First-principles data

Formula  Symmetry  System  expt.  Theory  Remark  Result
2H-MoTe2  -  2D slab, thickness of 3 layers  MoTe2 (P63/mmc): ionisation energy 4.9 eV ((0001) face, photoemission)  HSE06@PBE  -  ionization potential (IP) 4.82 eV
In2AlAs2Sb (100) surface  Imm2, no. 44  film thickness 8.7 Å  -  SevenNet-l3i5 (machine-learned potential)  -  surface energy 0.42 J m-2
Au2CuSn3  P-3m1  -  -  PET-MAD-S 1.6 (machine-learned potential)  without LO-TO splitting  top zone-centre optical mode 206 cm-1
ZrN (10-10) surface  P63/mmc, no. 194  film thickness 10.9 Å  ZrN (Fm-3m): work function 3.9 eV  DFT-LDA  -  work function φ 3.60 eV
InGaAlN3  P3m1, no. 156  -  -  PET-OMAD-S (machine-learned potential)  -  lowest zone-center optical phonon frequency (negative if imaginary) 86.63 cm-1
Ga3Al2P5 (11-20) surface  R3m, no. 160  film thickness 7.8 Å  -  optB88-vdW  doubtful: it includes the strain energy of another functional's geometry  surface energy 1.00 J m-2
Pb2SnS2Se (11-20) surface  P3m1, no. 156  film thickness 8.5 Å  -  PW91  doubtful: it includes the strain energy of another functional's geometry  surface energy 0.21 J m-2
alpha-quartz SiO2 (0001) surface  -  film thickness 5.5 Å  bulk SiO2 (hexagonal, P3121): band gap 8.9 eV (direct)  PBE0@PBE  -  calculated bandgap 6.17 eV
WVSe4  P-6m2, no. 187  neutral antisite vanadium on the tungsten sublattice, calculated in a cell of 24 atoms  -  r2SCAN meta-GGA  -  DOS near E_F (about ±0.4 eV) 0.274 states/eV per atom; near-E_F spin polarization -25.08 %; net magnetic moment of the simulation cell (spin only) 4.502 μ_B; largest local magnetic moment (spin contribution) 1.105 μ_B
Ga4TeSeS2  -  sheet  -  HSE06 hybrid DFT  -  ionization potential (IP) 6.17 eV
CoMnP2  -  (010) slab, thickness: approx. 10 Å, indexing: ordered cell, substitution: Sb for outermost P  -  DFT (PBEsol)  -  work function φ 4.49 eV
K2PdF6  Fm-3m, no. 225  -  -  DFT (PBEsol)  -  static dielectric constant ε_0 6.7
Li2ZnSi3  P3m1, no. 156  -  -  MACE-MPA-0 (machine-learned potential)  -  B_0 69 GPa
Pb5Sb (10-10) surface  R32, no. 155  film thickness 6.9 Å  -  DFT-LDA  doubtful  DOS near E_F (about ±0.2 eV) 0.353 states/eV per atom
Sr2In2GaPb  P3m1  -  -  DFT (PBE)  doubtful  DOS near E_F (about ±0.4 eV) 0.452 states/eV per atom
wurtzite-derived MgGeN2  -  -  -  PET-OMAD-S (machine-learned potential)  -  formation enthalpy -0.71 eV/atom
Al3InN4  P-43m, no. 215  neutral Al_{In}, 32-atom host supercell, chemical potentials taken from the elemental phases  -  DFT (PBE)  -  energy of formation -3.27 eV
PtTe (10-10) surface  P63/mmc, no. 194  film thickness 14.6 Å  -  DFT (PBEsol)  -  work function φ 4.68 eV
Pb5SeTe4  I4/mmm, no. 139  Sb_{Pb} (next to 1 Se and 5 Te), 10% Sb substitution  -  DFT-LDA  doubtful  net magnetic moment of the simulation cell (spin only) 0.125 μ_B; largest local magnetic moment (spin contribution) 0.034 μ_B
SnPt2S2Se4  C2, no. 5  2D slab, thickness of 2 layers  -  rev-vdW-DF2  -  ionization potential (IP) 5.88 eV
TaSn4S10  P-3m1, no. 164  neutral Va_{Sn} (site 2 of 2), calculated in a cell of 45 atoms  -  optB88-vdW  -  DOS near E_F (about ±0.4 eV) 0.423 states/eV per atom
Si3C5  -  2D slab  -  DFT (PBE)  doubtful  mean in-plane stiffness (2D Young's modulus) 183.2 N/m
Zr5CuPb3  P63/mcm, no. 193  Au_{Cu}, substitution level 1/4  -  DFT (PBEsol)  doubtful: it includes the strain energy of another functional's geometry  substitution energy E_sub -0.55 eV
CaEu (11-20) surface  P-6m2, no. 187  film thickness 5.8 Å  -  DFT (PBE)  -  work function φ 2.63 eV
SnPtS2SeTe  Pm, no. 6  -  -  PBE+D3(BJ)  -  volume per atom 22.4 Å³ per atom
Si5Ge2Sn3  R3m  P substituting for Si (site 3 of 5), 6.67% P  -  DFT (PBEsol)  -  DOS near E_F (about ±0.4 eV) 0.152 states/eV per atom
GeO2  I41/amd  (001) surface, 11.4 Å film  -  RPBE  doubtful: it includes the strain energy of another functional's geometry  surface energy 1.40 J m-2
B2 VFe (110) surface  -  film thickness 4.0 Å  -  PET-OMat-S (machine-learned potential)  -  surface energy 2.45 J m-2
Ag3Sn  -  (100) slab, about 7 Å thick, with nickel in place of the outermost silver  -  DFT (PBE)  -  work function φ 4.26 eV
Ni2GeSi (100) surface  Pmn21, no. 31  film thickness 8.4 Å  -  DFT (PBEsol)  -  DOS near E_F (about ±0.2 eV) 0.439 states/eV per atom
tetragonal AgO (001) surface  -  film thickness 11.5 Å  -  DFT (PBE)  doubtful: it includes the strain energy of another functional's geometry  surface energy 0.80 J m-2
HfMoSi (010) surface  Pnma, no. 62  film thickness 3.5 Å  -  DFT (PBEsol)  -  DOS near E_F (about ±0.2 eV) 0.793 states/eV per atom